Calculated properties

harmonic transition-state theory on optB88-vdW//rev-vdW-DF2 run on the reaction CuCl* → Cu* + Cl* on Al-terminated θ-CuAl2(001) precovered with 15.7 Al per nm², 1.46 nm² cell (remark: the same calculation in rev-vdW-DF2 missed its lab check on clean surfaces' barriers; the surface itself rearranges; an adsorbed state may be short-lived; it may split as it lands) finished: decadic logarithm of the forward rate coefficient in s⁻¹ at 200 °C = 11.7, decadic logarithm of the forward rate coefficient in s⁻¹ at 300 °C = 11.8, decadic logarithm of the forward rate coefficient in s⁻¹ at 400 °C = 11.9
harmonic transition-state theory on RPBE//rev-vdW-DF2 run on WF6* + SiCl3* -> WF5* + SiCl3F* on Si-terminated tetragonal WSi2 (112) (remark: a much lower path may exist; further bonds break past the saddle) finished: log10 of the forward rate constant in s⁻¹ at 200 °C, per site at unit coverages = -8.4, log10 of the forward rate constant in s⁻¹ at 300 °C, per site at unit coverages = -4.8, log10 of the forward rate constant in s⁻¹ at 400 °C, per site at unit coverages = -2.3, log10 of the reverse reaction rate per site in s⁻¹ at unit coverages and 300 °C = -2.8
harmonic transition-state theory on RPBE//rev-vdW-DF2 run on the reaction CH3CHCH2* → CH3CHCH* + H* on Al-terminated Al3Ti(110) (remark: the reactant is unbound in this method, so this means little) finished: decadic logarithm of the forward rate coefficient in s⁻¹ at 200 °C = 6.1, decadic logarithm of the forward rate coefficient in s⁻¹ at 300 °C = 7.4, decadic logarithm of the forward rate coefficient in s⁻¹ at 400 °C = 8.3
harmonic transition-state theory on rev-vdW-DF2 run on formation of Al(N(CH3)3)* and H* from AlH(N(CH3)3)* on the (0001) face of ruthenium (remark: this method missed its lab check on barriers) finished: decadic logarithm of the forward rate coefficient in s⁻¹ at 200 °C = 13.0, decadic logarithm of the forward rate coefficient in s⁻¹ at 300 °C = 13.1, decadic logarithm of the forward rate coefficient in s⁻¹ at 400 °C = 13.1, log10 of the reverse reaction rate per site in s⁻¹ at unit coverages and 300 °C = 12.4
harmonic transition-state theory on r2SCAN+rVV10//rev-vdW-DF2 run on decomposition of surface-bound CHCHCHCH(CH)O to surface-bound CHCHCHCH(C)O and hydrogen adatom on Mo(111) (remark: the same calculation in rev-vdW-DF2 missed its lab check on barriers) finished: decadic logarithm of the forward rate coefficient in s⁻¹ at 200 °C = 11.3, decadic logarithm of the forward rate coefficient in s⁻¹ at 300 °C = 11.6, decadic logarithm of the forward rate coefficient in s⁻¹ at 400 °C = 11.9, log10 of the reverse reaction rate per site in s⁻¹ at unit coverages and 300 °C = 4.5
harmonic transition-state theory on rev-vdW-DF2 run on surface reaction BF(ads) → B(ads) + F(ads) on Ir(111) (remark: this method missed its lab check on barriers) finished: decadic logarithm of the forward rate coefficient in s⁻¹ at 200 °C = -15.4, decadic logarithm of the forward rate coefficient in s⁻¹ at 300 °C = -10.5, decadic logarithm of the forward rate coefficient in s⁻¹ at 400 °C = -7.0, log10 of the reverse reaction rate per site in s⁻¹ at unit coverages and 300 °C = 8.2
harmonic transition-state theory on rev-vdW-DF2 run on decomposition of surface-bound Al(CH3)3Cl to surface-bound Al(CH3)3 and chlorine adatom on Rh(211) (remark: this method missed its lab check on barriers; a pose with a barely broken bond is lower; the saddle is mainly another motion than the bond's breaking; further bonds break past the saddle) finished: decadic logarithm of the forward rate coefficient in s⁻¹ at 200 °C = 10.9, decadic logarithm of the forward rate coefficient in s⁻¹ at 300 °C = 11.3, decadic logarithm of the forward rate coefficient in s⁻¹ at 400 °C = 11.5
harmonic transition-state theory on optB88-vdW//rev-vdW-DF2 run on reaction MoCl5* + Si* → MoCl4* + SiCl* on Si-terminated tetragonal MoSi2(112) precovered with 16.9 Si per nm², slab area 1.24 × 10⁻¹⁴ cm² per cell (remark: the same calculation in rev-vdW-DF2 missed its lab check on clean surfaces' barriers; the surface itself rearranges; the layer rearranges into a lower form than its reference; the layer has a lower arrangement that the search missed; may be too fast, as any rise to the separated fragments isn't counted) finished: log10 of the forward rate constant in s⁻¹ at 200 °C, per site at unit coverages = 5.0, log10 of the forward rate constant in s⁻¹ at 300 °C, per site at unit coverages = 6.3, log10 of the forward rate constant in s⁻¹ at 400 °C, per site at unit coverages = 7.3